Calculated properties

Crystal & Space group & System & Method & Remark & Result \\
\hline
germanium difluoride & P2$_1$2$_1$2$_1$, #19 & uniaxial strain ∥ [001]: +4.5%, transverse dimensions constant & rev-vdW-DF2 & - & mean nearest-neighbour distance 1.900 angstrom; minimum distance from F to its nearest neighbors 1.891 angstrom; distance from fluorine to the furthest atom in its first coordination sphere 1.918 angstrom \\
stannite-type CoCu2S4Si & - & under biaxial strain of +1.6% in the (001) plane, other dimensions fixed & r2SCAN meta-GGA & - & mean nearest-neighbour distance 2.222 angstrom; minimum distance from S to its nearest neighbors 2.169 angstrom; distance from sulfur to the furthest atom in its first coordination sphere 2.334 angstrom \\
lead selenide & - & 2D sheet & DFT (PBEsol) & - & mean nearest-neighbour distance 2.794 angstrom; distance between the outermost atomic planes 2.843 angstrom; length of lattice vector a 4.327 angstrom; ⟨d$_{NN}$⟩ (Pb site, 3-fold coordination) 2.971 angstrom \\
HfZrTi$_2$Si$_2$Ge$_2$ & Pm, #6 & (100) plane strained biaxially by -3%, remaining dimensions unchanged & r2SCAN meta-GGA & - & mean nearest-neighbour distance 2.512 angstrom; minimum distance from Ti to its nearest neighbors 2.523 angstrom; distance from titanium to the furthest atom in its first coordination sphere 2.860 angstrom \\
rock-salt NaCl & Fm-3m & on the lattice of AgCl & DFT (PBEsol) & - & mean nearest-neighbour distance 2.722 angstrom; ⟨d$_{NN}$⟩ (Na site, 6-fold coordination) 2.722 angstrom \\
SrTl & Pm$\bar{3}$m, #221 & at the lattice parameters of SrCd & DFT (PBE) & - & mean nearest-neighbour distance 3.521 angstrom; ⟨d$_{NN}$⟩ (Tl site, 8-fold coordination) 3.521 angstrom \\
TiOs & Pm$\bar{3}$m, #221 & at the lattice parameters of HfOs & DFT (PBE) & - & mean nearest-neighbour distance 2.818 angstrom; ⟨d$_{NN}$⟩ (Ti site, 8-fold coordination) 2.818 angstrom \\
PdFe & Pm$\bar{3}$m, #221 & at the lattice parameters of CoFe & DFT (PBEsol) & - & mean nearest-neighbour distance 2.434 angstrom; ⟨d$_{NN}$⟩ (Pd site, 8-fold coordination) 2.434 angstrom \\
Ga2SeS & P3m1 & +3% uniaxial strain along [1-100], other dimensions held & PBE+D3(BJ) & - & mean nearest-neighbour distance 2.427 angstrom; minimum distance from Se to its nearest neighbors 2.470 angstrom; distance from selenium to the furthest atom in its first coordination sphere 2.485 angstrom \\
SrPbRu$_2$O$_6$ & I$\bar{4}$2m, #121 & (100) plane strained biaxially by +2.4%, remaining dimensions unchanged & DFT (PBE) & - & mean nearest-neighbour distance 2.155 angstrom; minimum distance from Sr to its nearest neighbors 2.630 angstrom; distance from strontium to the furthest atom in its first coordination sphere 2.852 angstrom \\
AuScO$_2$ & R$\bar{3}$m, #166 & - & DFT (PBE) & - & mean nearest-neighbour distance 2.079 angstrom; length of lattice vector a 3.271 angstrom; c lattice constant 18.36 angstrom; ⟨d$_{NN}$⟩ (Sc site, 6-fold coordination) 2.138 angstrom \\
Bi$_3$AsSe$_3$ & R3m, #160 & at the lattice parameters of Tl$_3$AsSe$_3$ & r2SCAN meta-GGA & - & mean nearest-neighbour distance 2.516 angstrom; ⟨d$_{NN}$⟩ (Bi site, 14-fold coordination) 3.773 angstrom \\
Rb2SnBr3I3 & Fmm2 & on the lattice of Cs2SnBr3I3 & DFT (PBE) & doubtful & mean nearest-neighbour distance 3.056 angstrom \\
RuIr & P$\bar{6}$m2, #187 & at the lattice parameters of LiIr & DFT (PBEsol) & - & mean nearest-neighbour distance 2.638 angstrom; ⟨d$_{NN}$⟩ (Ru site, 12-fold coordination) 2.649 angstrom \\
Hf$_2$SSe$_3$ & P1, #1 & at the lattice parameters of Pt$_2$SSe$_3$ & rev-vdW-DF2 & - & mean nearest-neighbour distance 2.548 angstrom; ⟨d$_{NN}$⟩ (Hf site, 6-fold coordination) 2.578 angstrom \\
VTi$_3$O$_8$ & C222, #21 & at the lattice parameters of NbTi$_3$O$_8$ & DFT (PBE) & - & mean nearest-neighbour distance 1.969 angstrom; ⟨d$_{NN}$⟩ (V site, 6-fold coordination) 1.960 angstrom \\